Sn2RhNiSr in No. 129, neutral Sn vacancy, Wyckoff position 2b (0.75, 0.25, 0.5), in the Sn-rich limit by DFT-r2SCAN -> formation energy 2.08 eV
TiCa4N4 in No. 2, Ca on the Ti site by r2SCAN with HSE06 band edges (remark: further charges may be stable) -> ZPL of the conduction-band-to-defect transition (initial charge state -1) 1.45 eV, reorganization energy for electron capture by the q = -1 defect 0.41 eV, average phonon energy for electron capture in charge state -1 49 meV, lower-bound estimate of the Huang–Rhys parameter S for electron trapping in charge state -1 8.3, classical barrier for nonradiative electron capture in the -1 charge state 0.67 eV, peak emission energy Eem for electron capture at charge -1 (if radiative) 1.04 eV
1T-tantalum carbosulfide(0001), S-terminated, with Ta beneath by r2SCAN+rVV10 -> work function Φ 5.59 eV
alpha-divanadium pentoxide, O vacancy, site multiplicity 4, Wyckoff letter e, coordinates 0.25 0.1 0.49 by DFT-HSE06 (remark: further charges may be stable) -> transition level ε(2+/+) measured from the VBM 1.83 eV, transition level ε(2+/+) measured down from the CBM 1.54 eV
L12 AgCu3 in No. 221, Al as a dilute alloying solute by DFT-r2SCAN (remark: it replaces Ag) -> solution energy referenced to the solute chemical potential at saturation -0.21 eV, volume change of the host lattice -3.3 Å³ per solute atom
FeTi2Si2 in No. 12 by DFT-r2SCAN -> V/N 13.9 Å³ per atom
melilite-type distrontium zinc disilicate, O vacancy, site multiplicity 4, Wyckoff letter e, coordinates 0.36 0.86 0.74 by r2SCAN with HSE06 band edges (remark: further charges may be stable) -> 300 K emission peak width (FWHM) for capture of a CBM electron by the +1 charge state 0.77 eV
MnFe2Ge2 in Pmma, (101) surface, ending in Ge over MnFe by DFT-r2SCAN -> work function Φ 4.47 eV
O1-nickel(IV) oxide, vanadium replacing Ni by r2SCAN+rVV10 with HSE06 band edges (remark: further charges may be stable) -> zero-phonon energy for hole capture at a centre of charge 0 1.61 eV, Franck-Condon shift dFC for capture of a hole by a center of charge 0 0.08 eV, peak emission energy Eem for hole capture at charge 0 (if radiative) 1.53 eV, full width at half maximum of the emission band at 300 K for hole capture at charge 0 0.15 eV
bixbyite diindium trioxide, Mg replacing In adjacent to Zn replacing In by DFT-HSE06 (remark: the host may rearrange around Mg_In–Zn_In(+1); the host may rearrange around Zn_In(+1)) -> association energy (Mg_In (q = 0) + Zn_In (q = +1) -> (Mg_In-Zn_In) (q = +1), positive if bound) 1.51 eV
GaCdON in No. 29, F replacing O, in equilibrium with the host's decomposition products by r2SCAN with HSE06 band edges -> defect formation energy with EF halfway between the VBM and CBM -0.45 eV
Sn3BaO4(21-30) in No. 190, Sn-terminated, with Sn, SnO2 (out of Sn2O2) and 2 O beneath, from the bulk band edges by DFT-HSE06 -> E_vac − E_CBM 2.75 eV